Calculated properties

detachment of acac from BH in BHOC(CH$_{3}$)(CHC(CH$_{3}$)(O))* on Ir(211), with both fragments remaining adsorbed (acac: acetylacetonate) was studied in optB88-vdW//rev-vdW-DF2 (remark: the same calculation in rev-vdW-DF2 missed its lab check), where its transition-state energy relative to the adsorbed reactant equals 0.92 eV. Within RPBE//rev-vdW-DF2, the reaction H2* → 2 H* on Al/Sc-terminated Al3Sc(111) precovered with 13.8 N per nm² (1.16 nm² cell) (remark: the surface itself rearranges; the layer rearranges into a lower form than its reference; counts from the reactant's rearranged layer; the layer is metastable) is found to have a transition-state energy relative to the adsorbed reactant of 0.97 eV and a reverse barrier height, E$_{b}$,rev, from products at infinite separation on the surface of 2.18 eV. Within rev-vdW-DF2, CC(O)CO(a) → CCO(a) + CO(a) on the molybdenum (111) surface (remark: this method missed its lab check) is found to have a transition-state energy relative to the adsorbed reactant of 0.60 eV. the decomposition of the BO adsorbate to B and O adatoms on mixed Co/Si-terminated CoSi(100) was studied in rev-vdW-DF2 (remark: this method missed its lab check), where its transition-state energy relative to the adsorbed reactant equals 1.63 eV. the elementary step Al(CH$_{2}$CHCH$_{2}$)(C$_{2}$H$_{5}$)* → Al(C$_{2}$H$_{5}$)* + CH$_{2}$CHCH$_{2}$* on RhAl(110) with mixed Al/Rh termination was studied in r2SCAN+rVV10//rev-vdW-DF2 (remark: the same calculation in rev-vdW-DF2 missed its lab check; a bond is so stretched that an adsorbate may be little more than its pieces), where its transition-state energy relative to the adsorbed reactant equals 0.22 eV. Within RPBE//rev-vdW-DF2, the elementary step *MoI → *Mo + *I on the Si-terminated (110) surface of Mo$_{3}$Si is found to have a transition-state energy relative to the adsorbed reactant of 0.99 eV. Within RPBE//rev-vdW-DF2, the reaction dmpd* → CH3C(CH2)CC(CH2)CH3* + H* on Ru(10-11) (dmpd: 2,4-dimethylpentadienyl) is found to have a transition-state energy relative to the adsorbed reactant of 0.33 eV. Within r2SCAN+rVV10//rev-vdW-DF2, *PH$_{2}$ → *PH + *H on theta-CuAl$_{2}$(001) (Al-terminated) (remark: the same calculation in rev-vdW-DF2 missed its lab check) is found to have a transition-state energy relative to the adsorbed reactant of 0.44 eV.